Simulation summary

[HSE06 on r2SCAN+rVV10 geometries] polar o-phase (Pca21) Hf0.5Zr0.5O2 (010) film with 4 layers of metal ions and vacuum on both sides, polar axis c, Hf and Zr in alternate planes, with 2 H2O taken up on each face per 27 Å² cell (remark: the same calculation in r2SCAN+rVV10 missed its lab check): surface energy (mean of both faces, relative to the crystal and free H2O at 0 K) = -0.07 J/m2
[HISS + one-dimensional multiphonon theory with HSE06 coupling] bixbyite In2O3 in Ia-3, defect pair of magnesium at the indium position and an indium vacancy (Mg_In–V_In), on the In site with 6 O neighbours at a mean 2.18 Å and the In site with 6 O neighbours at a mean 2.19 Å, net spin 4 μB at charge +2 and 3 μB at charge +1 (remark: the same atoms are lower as another defect; from an extrapolated curve; other routes probably dominate; such values missed their lab check badly, and real capture can be far faster): direct non-radiative multiphonon capture cross-section for electrons at 300 K, defect initially in charge state +2 = 1.1e-18 cm²
[rev-vdW-DF2//r2SCAN+rVV10] LiF(100), ligand transfer F* + AlCl2(CH3) → Cl* + AlFCl(CH3), which hands Cl to a top Li atom (originally bonded to 5 F), 1.18 nm² cell (remark: r2SCAN+rVV10 missed its lab check on barriers; a higher saddle may lie on the way; a lower path may exist): activation energy Ea, referenced to the adsorbed state = 0.95 eV, energy of the transition state relative to the isolated reactants = -0.45 eV, reverse activation energy from the adsorbed products = 0.82 eV, overall activation barrier including product desorption (maximum energy increase from any state to a subsequent one) = 1.51 eV
[r²SCAN] amorphous phase of In-Ga-Zn-O with 2:1:2 cation stoichiometry, In atom (bonded to 5 O; 2.25 Å from the defect) at an O vacancy (charge +2; the missing O was bonded to 3 In and 1 Zn; nearest metals Zn at 2.0 Å, In at 2.2 Å, In at 2.6 Å, Zn at 2.8 Å and In at 3.2 Å) (remark: not checked against measurements; a learned potential made the glass; without the cell's charged background, about 0.2 eV higher per unit of positive charge; with the core hole its sign may differ): initial-state In 1s core-level binding energy shift relative to the In average in the defect-free film = 0.13 eV, initial-state chemical shift of the In 1s XPS binding energy from the same atom's defect-free value = -0.34 eV
[HSE06 on r2SCAN+rVV10 geometries] 6-layer stack of BN in Ab Bc Ab Ca Ab Bc stacking, sites lettered from the bottom, anions in capitals (remark: not checked against measurements): VBM weight on layer 6 from the bottom = 0.00 %, EC(M) − E_vac,top = -0.910 eV, contribution of layer 1 from the bottom to the conduction band minimum = 5 %, contribution of layer 2 from the bottom to the conduction band minimum = 31 %, contribution of layer 3 from the bottom to the conduction band minimum = 22 %, contribution of layer 4 from the bottom to the conduction band minimum = 19 %
[r2SCAN molecular dynamics] WS2, lattice S atom given an initial recoil energy, 2H polytype, bonded to 3 W, 168-atom cell at 0 K, at r2SCAN+rVV10's lattice, kicked about 3° off [11-20], 47° from pointing at a bonded neighbour, on a line that passes 0.2 Å from the S atom 3.2 Å ahead, one trajectory after a recoil of 24.8 eV: potential energy increase ΔU with respect to the ideal lattice after 3.71 fs = 1.35 eV, potential energy increase ΔU with respect to the ideal lattice after 5.62 fs = 3.02 eV, potential energy increase ΔU with respect to the ideal lattice after 8.64 fs = 6.21 eV, potential energy increase ΔU with respect to the ideal lattice after 11.93 fs = 8.89 eV, potential energy increase ΔU with respect to the ideal lattice after 18.27 fs = 12.70 eV, potential energy increase ΔU with respect to the ideal lattice after 26.46 fs = 9.26 eV
[r2SCAN molecular dynamics] hydroxylated α-Al2O3(0001), with 15.3 bridging OH per nm², then modified (OH replaced by Br: 0.7 per nm²), recoil ejection of Br from the surface, kick along the outward normal to the Br atom, which has 1 Br-Al bond to the surface and is outermost, 1.37 nm² cell at 0 K (remark: not checked against measurements; it probably comes clear as an ion, and the cost of making it neutral is counted): estimated kinetic energy remaining in the outward motion of Br once free of the surface, given a recoil of 5.596 eV = 0.12 eV
[rev-vdW-DF2] pristine (10-10) face of GaN, ordered monolayer of the thiol C11H22S (R-SH → RS* + H*, R = undec-10-enyl, H* on a surface anion), 2.43 molecules per nm², 2 per cell (remark: not checked against measurements): per-molecule reaction energy ΔEr (from the uncoated surface and gaseous reactant, ΔEr < 0 favorable) = -3.45 eV, monolayer formation energy per unit area from the uncoated surface and the gas (negative if favourable) = -8.4 eV/nm²
[r2SCAN+rVV10] bare monoclinic ZrO2(-111), C atom (in C2H5; bonded to 3 H and C, and to Zr of the surface) of the adsorbed product of the step ZnEt* → Zn* + Et* (earlier: ZnEt2 dissociates at its bond to Et), coverage 0.75 per nm² (remark: the product may have lower forms): shortest C–H bond = 1.09 angstrom, longest C-H bond distance = 1.10 angstrom, d(C–C) = 1.53 angstrom, distance from adsorbate C to the bonded surface Zr atom = 2.88 angstrom, Δz above the uppermost heavy atom of the adsorbate-free surface = 1.6 angstrom
[RPBE on r2SCAN geometries] Ti5Si3 in P6_3/mcm, Ir dissolved, rich limits set by the pure elements or spontaneous vacancies, ignoring other compounds (remark: not checked against measurements; this route is in doubt): activation energy for interstitial diffusion at equilibrium under Ti-rich conditions, referenced to the most stable site = 2.18 eV, activation energy for interstitial diffusion at equilibrium under Si-rich conditions, referenced to the most stable site = 2.11 eV
[DD-PBE0 on HSE06 geometries] cubic Y2O3 in Ia-3, defect pair of hafnium at the yttrium position and zirconium at the yttrium position (Hf_Y–Zr_Y), charge +1, spin 1/2, on the Y site with 6 O at a mean 2.28 Å and the Y site with 6 O at a mean 2.28 Å, about C1 symmetry, nucleus: Zr with 6 O at 2.11 to 2.26 Å, part of the defect and with the most spin (remark: hardly checked against measurements for such a metal; much of the isotropic part may be the PAW potential's error; the isotropic part is numerically unsure by about 3 MHz; the orbital term is left out, and may be large; the isotropic part lacks core polarization): a_iso(⁹¹Zr) = -33.1 MHz
[rev-vdW-DF2 on r2SCAN+rVV10 geometries] Al2SiO5 in the amorphous state, reaction Al-O + H2 → Al-H + H-O of one molecule with one Al-O bond, at one 1.76 Å bond picked as typical, with the attacked Al bonded to 4 O, and the leaving O to 3 Al at angles of 114° and 128° to the bond (remark: not checked against measurements; a learned potential made the glass; the search is unsure in glasses with a metal): pre-reaction complex (PRC) formation energy from the free gas molecule and the empty glass host = 0.05 eV
[transition-state theory with Eckart tunneling on CCSD(T)//ωB97X-D3(BJ)] protonolysis reaction InF3 + CH3C(O)OH → In(CH3C(O)O)F2 + HF in the gas phase (remark: the same calculation in ωB97M-V missed its lab check on rates; in ωB97M-V at 300 °C it's limited by collisions, so only an upper bound; overstated, as the saddle lies below the reactants; its basis overbinds saddles with such heavy atoms, so the barrier is probably too low): log10 rate constant (cm3 molecule-1 s-1, 100 °C, high-P limit) = -9.5, log10 rate constant (cm3 molecule-1 s-1, 200 °C, high-P limit) = -9.4, log10 rate constant (cm3 molecule-1 s-1, 300 °C, high-P limit) = -9.4, log10 rate constant (cm3 molecule-1 s-1, 400 °C, high-P limit) = -9.4
[r²SCAN] interstitial O near the interface of amorphous HfO2 on amorphous InGa3Zn2O8, 0.0 Å into the amorphous HfO2 from interface 2, bonded to 2 O at charge +2, bonded to 2 Hf + 1 In + 1 Zn at charge -2 (remark: one site in one model; the glass itself may hold the carrier; the defect moves or rebonds away from this site; its depth differs with its charge; the same calculation in HSE06 missed its lab check): E(+1/0) − EV, with EV of amorphous InGa3Zn2O8 = 0.04 eV
[r2SCAN+rVV10] clean Ta(110), surface Ta atom (bonded to 10 Ta, and to Zn of the adsorbate; level with the adsorbate-free surface's top heavy atom; one of 3 alike) beside reacted ZnEt2 (split into C2H5Zn (on Ta) and C2H5 (on Ta)), coverage 0.81 per nm² (remark: other products may be lower): shortest Ta–Ta bond = 2.76 angstrom, maximum Ta–Ta bond length = 3.31 angstrom, Ta–Zn bond length to the adsorbate = 2.88 angstrom
[r2SCAN with semicore states] amorphous gallium zinc oxide with an atomic Ga:Zn ratio of 2:1, Ga atom (bonded to 4 O at 1.82 to 1.90 Å), defect-free, quenched sample 8 (remark: such values missed their lab check; a learned potential made the glass): ⁷¹Ga NMR quadrupolar coupling parameter C_Q = 15.9 MHz
[r2SCAN on r2SCAN+rVV10 geometries] bare rutile TiO2(110), C atom (in C2H3O2; bonded to 3 H and C) of reacted acetic acid (split into C2H3O2 (on Ti) and H (on O)), coverage 0.87 per nm² (remark: other products may be lower): C Bader charge (ground state) = -0.05 e, Bader atomic charge q(C) in the core-hole final state, hole charge counted = -1.10 e, number of electrons gained by the adsorbate on core-hole formation from Bader analysis, which overestimates the charge transfer = 0.19
[PBEsol] (Zn, La) co-substituted perovskite BaZrO3 (1 Zn on Zr sites and 2 La on Ba sites per 8 formula units), lowest arrangement found, stress-free, space group P1, pseudocubic axes a ≤ b ≤ c, single domain at 0 K and fixed strain (remark: the same calculation in r2SCAN+rVV10 missed its lab check; the cell is polar, so this may be a frozen ferroelectric's response): lowest principal static dielectric constant = 41.6, intermediate principal component of the diagonalized static dielectric tensor = 42.3, static dielectric constant κ along the highest-permittivity principal axis = 49.3
[r²SCAN] amorphous gallium zinc oxide with an atomic Ga:Zn ratio of 5:1, O atom (neighbours Ga at 1.83 Å (which has 4 O), Ga at 1.92 Å (4 O), Ga at 1.96 Å (5 O), Zn at 2.39 Å (5 O); 3.71 Å from the defect) at an O vacancy (charge +2; the missing O was bonded to 3 Ga; nearest metals Ga at 1.9 Å, Ga at 2.6 Å, Ga at 2.8 Å, Ga at 3.0 Å and Ga at 3.0 Å) (remark: such values missed their lab check; a learned potential made the glass; includes a lasting rearrangement of the glass; the sign means little, as η is near 1): ¹⁷O quadrupole coupling C_Q (eQV_zz/h) = 3.31 MHz, ηQ = 0.99
[HSE06] Si-I, defect pair of a substitutional platinum dopant and a substitutional tellurium dopant (Pt_Si–Te_Si), charge +1, spin 1/2, about Cs symmetry, nucleus: Si with 4 Si at 2.35 to 2.37 Å, 5.97 Å from the atom with the most spin, mean of 2 alike (remark: the isotropic part lacks core polarization): ²⁹Si principal hyperfine coupling constant (smallest in magnitude) = -14.7 MHz, ²⁹Si hyperfine parameter A2 (principal values ordered by magnitude) = -15.1 MHz, largest-magnitude principal value of the ²⁹Si hyperfine tensor = -23.1 MHz
[r2SCAN+rVV10] bare Ru(0001), band of the symmetric Ru-C stretch of CH2 bonded to C and three Ru (mixed with the skeletal bend at Ru bonded to C and 9 Ru; one mode per cell) at the reacting site after the step ZnEt2 → ZnEt* + Et*, 1.0 nm² cell (remark: not checked against measurements; the product may have lower forms): IR intensity per cell with the field normal to the surface = 0.1 km/mol
[HSE06 on r2SCAN geometries] α-Ga2O3 (R-3c) with W at 6.25% of the Ga positions and a dopant density of 2.6 × 10²¹ /cm³, periodic array of neutral dopants, at the undoped r2SCAN lattice, no spin-orbit coupling (remark: not checked against measurements): calculated host Eg without dopants = 4.616 eV
[rev-vdW-DF2] TaI5(ads) on Al3Ta(110) with Al termination and a precoverage of 17.2 Al/nm², 1.4 nm² cell (remark: this method missed its lab check on clean surfaces; the surface itself rearranges; an adsorbed state may be short-lived): shift in adsorption energy vs. the clean surface (positive if weaker) = 0.51 eV
[RPBE//r2SCAN+rVV10] a-InGaZnO4 slab with a surface OH concentration of 6.9 per nm², reaction OH* + H2S → SH* + H2O (surface group's replacement), 1.16 nm² cell (remark: not checked against measurements; one patch of a glass that a learned potential made): ΔE_ads of the pre-reaction complex (negative when bound) = 0.24 eV, reaction energy at the best site found, after byproduct desorption and relative to the separated reactants = -0.44 eV